When Mg on Zn's site next to Si on Ga's site in InGaZnO4 (P2/m) (an ordered alloy) is calculated with HSE, the association energy for (Mg_Zn–Si_Ga)• from Mg_Zn× + Si_Ga• (positive if bound) is 0.04 eV. We ran HSE on a Cl dopant on an O site (ClO) in orthorhombic aluminum molybdate (crystallographic site 8d, x/a = 0.17, y/b = 0.14, z/c = 0.19) and found that its (+/0) level relative to the valence band maximum is 3.48 eV and its (+/0) level's depth below the conduction band minimum is 1.80 eV. We ran r²SCAN on a neutral O-site vacancy (VO) in Ca3CuIrO6 (C2/c, monoclinic) (8f position, fractional coordinates 0.05, 0.35, 0.04, oxygen-rich environment) and found that its E_f (unrelaxed) is 3.89 eV and its Δμ_tot is 0.0 μB. When the (001) surface of MnCoGe (Pnma) (ending in Mn over Ge) is calculated with r²SCAN, the shift of the outer Mn atoms toward the vacuum, relative to the slab midplane is -0.25 angstrom. When H in an interstitial position (H_i) in RbNaS (P4/nmm, tetragonal) is calculated with r2SCAN+rVV10 with HSE06 band edges, the zero-phonon line (ZPL) for hole capture at q = 0 is 2.00 eV, the reorganization energy for hole capture by the q = 0 defect is 1.54 eV, the average phonon energy ⟨ħω⟩ for hole trapping at a defect of charge 0 is 143 meV and the crossing-point barrier for nonradiative multiphonon hole capture by the center in charge state 0 is 0.03 eV. When N on O's site next to a vacancy of La in hexagonal La2O3 (P-3m1) is calculated with HSE (remark: the host may rearrange around N_O–v_La(0)), the metastable (0/−) level relative to the valence band maximum is 2.73 eV and the metastable (0/−) level's depth below the conduction band minimum is 2.57 eV. We ran r²SCAN on a NaZn(SO4)F(110) slab (C2/c, monoclinic) (O-terminated, with NaSO beneath, from the bulk band edges) and found that its conduction band minimum below the vacuum level is 2.9 eV. When the Ge-Ca pair (GeAl–CaAl) in sapphire (aluminum oxide) is calculated with HSE (remark: some electrons of Ca_Al–Ge_Al(-3) may be the host's own), the net spin moment at charge -3 is 1 μB.